DFT results

monoclinic TaHfSe2Te2 (P2/m), isolated sheet, 1 layer | HSE06+D3(BJ) (remark: doubtful: it includes the strain energy of another functional's geometry) | E_form: -0.72 eV per atom